Simulation summary

DFT-PBEsol gives zinc and titanium co-doped zinc blende Al0.67Sc0.33N, 2.08 at.% Zn and 2.08 at.% Ti on the cation sublattice (σ = 0, single SQS configuration, Al30Sc16TiZnN48) (remark: not checked against measurements) a total energy relative to the wurtzite structure of 104.1 meV per formula unit.
ωB97M-V/C-PCM//B3LYP-D4 predicts that the reaction of H3O⁺(aq) with the GeO2 model cluster Ge(OH)3-OGe(OH)3 that hydrolyzes the Ge–O bond (6 added explicit waters, c(etchant) = 1 mol/L, along the associative path) (remark: this method missed its lab check; the change with temperature is unreliable; probably too high, as the hydronium must stay beside the bond) has a log₁₀(k_TST/s⁻¹) per bond (80 °C, [etchant] = 1 M) of 2.9 and a log₁₀(k_TST/s⁻¹) per bond (160 °C, [etchant] = 1 M) of 2.5.
RPBE on r2SCAN geometries predicts that K migration by the vacancy mechanism in VN [P-6m2] (on V's site, paired with a vacancy of V) (remark: the same calculation in r2SCAN missed its lab check; a structure wasn't relaxed in its final electronic state) has an activation energy of diffusion at a fixed vacancy concentration of 1.63 eV.
r2SCAN+rVV10 gives Mn3 cluster on Cu(100) (lowest-lying isomer found, unreacted with the support) (remark: this method missed its lab check) a per-atom dissociation energy of the supported cluster into isolated adatoms of 0.20 eV, a dissociation energy for loss of one atom as an isolated adatom of 0.31 eV and a cohesive energy per atom of the adsorbed cluster, including its bonding to the surface, vs. free atoms (positive = bound) of 3.02 eV.
DFT (r2SCAN) predicts that a free-standing (11-20) nanofilm (thickness 0.68 nm) of ruthenium [No. 194] (slab of 5 atomic layers, ordered F adlayer (5 atoms/nm²) on the top surface) (remark: magnetic here, unlike the bulk, perhaps spuriously) has a separation of atomic planes 1 and 2 from the top after relaxation of 1.278 Å, a separation of atomic planes 2 and 3 from the top after relaxation of 1.352 Å and a separation of atomic planes 3 and 4 from the top after relaxation of 1.360 Å.
DFT (r2SCAN) predicts that a Ga atom (with a share of the trapped electrons; neighbours O at 1.91, 1.91 and 1.94 Å; nearest metal Ga at 2.49 Å; 1.78 Å from the defect) at an O vacancy holding one H (charge -1; as H on metal; the missing O was bonded to 2 Ga and 1 Zn; nearest metals Ga at 1.2 Å, Ga at 1.8 Å, Zn at 2.1 Å, Ga at 3.4 Å and Ga at 3.7 Å) in amorphous oxide of Ga and Zn in the atomic ratio 1:1 (remark: not checked against measurements; a learned potential made the glass; metals trap two of the electrons; without the cell's charged background, about 0.2 eV higher per unit of positive charge; with the core hole its sign may differ) has an initial-state ΔBE(Ga 1s) vs. the Ga mean in the defect-free film of 0.11 eV and an initial-state Ga 1s core-level binding energy shift relative to the same atom in the defect-free structure of -0.10 eV.
DD-r2SCAN + one-dimensional multiphonon theory with HSE06 coupling gives a copper-on-boron substitution in zincblende boron nitride (total spin moment of 2 μB in the 0 charge state and 1 μB in the -1 charge state, with a metastable structure in the 0 charge state) (remark: the carrier changes its orbital on the way; from an extrapolated curve; other routes probably dominate; such values missed their lab check badly, and real capture can be far faster) a hole capture cross section by direct multiphonon emission at 300 K for the defect in charge state -1 of 2.8e-21 cm².
PBEsol ΔSCF on r2SCAN+rVV10 geometries predicts that a C atom (bonded to H and 2 C; one of 3 alike) of intact adsorbed pyridine on clean Ge(100)-p(2×2) surface with asymmetric dimers (at a coverage of 0.78/nm²) (remark: not checked against measurements; less sure, as electrons probably drifted into a level that the hole pulls down) has a C 1s core-level shift with respect to C with H and 2 C neighbors in free pyridine, mean over 3 such atoms of -0.61 eV.
HSE06 on r2SCAN geometries gives an O atom (bonded to 2 In and 2 Zn; 3.29 Å from the defect) at an O vacancy (charge 0; the missing O was bonded to 3 In and 1 Ga; nearest metals In at 1.9 Å, In at 2.1 Å, In at 2.3 Å, Ga at 2.9 Å and Zn at 3.3 Å) in amorphous mixed oxide of indium, gallium and zinc in the atomic proportions 3:1:2 (remark: such values missed their lab check; a learned potential made the glass) a ¹⁷O QCC (C_Q) of 2.68 MHz.
PBE0-D3(BJ)/SMD//B3LYP-D4 gives Ge-O bond breaking by HF(aq) plus H3O⁺(aq) in GeO modeled as a Ge(OH)-OGeOH cluster (with 3 extra water molecules treated explicitly, 1 mol L⁻¹ preassembled etchant, via an associative pathway) (remark: this method missed its lab check) a ΔG for forming the first intermediate, an adduct, from the separate reactants at 25 °C of -26.6 kJ mol⁻¹, a Gibbs energy of the second transition state relative to the separated reactants (Ge-F forms, Ge-O breaks and H transfer, 25 °C) of 4.3 kJ/mol, a Gibbs energy ΔG of the 2nd intermediate (addition complex) relative to the infinitely separated reactants at 25 °C of -32.2 kJ mol⁻¹, a Gibbs free energy change for forming the third intermediate (adduct) from the isolated reactants at 25 °C of -45.2 kJ mol⁻¹, a Gibbs energy of the fourth transition state relative to the separated reactants (Ge-O forms and Ge-O breaks, 25 °C) of -22.6 kJ/mol and a Gibbs free energy of the product complex relative to the separated reactants at 25 °C of -41.4 kJ mol⁻¹.
r2SCAN+rVV10 predicts that the band of the antisymmetric Mo-Cl stretch of Cl bonded to Mo (one mode per cell) at the reacting site after the step O-MoCl4* + H2S → O-MoCl3(SH)* + HCl (earlier: MoCl5 binds at O-H and loses Cl as HCl) on OH-terminated α-cristobalite SiO2(101) with 4.9 single Si-OH groups per nm² (in-plane cell area of 1.6 nm²) (remark: such values missed their lab check in r2SCAN+rVV10; the product may have lower forms; less sure, as it couples to atoms that were held) has a harm. freq. of 372 cm^-1 and a harmonic band position after H → D exchange of 369 cm^-1.
DFT (r2SCAN) gives an interstitial H defect in the near-interface region of model 2 of the SiO2/Si(001) stack (interface 1, 0.1 Å into the Si, coordinated by 2 Si in charge state +1 and 1 Si in charge state -1, Fermi level at the valence-band maximum of Si, relative to the H2 molecule) (remark: one site in one model; includes a wider rearrangement of the stack; its rebonding leaves an atom further out short of a bond; not checked against measurements) a formation energy of the defect with charge q = 0 of 1.24 eV and a formation energy of the defect with charge q = -1 of 1.68 eV.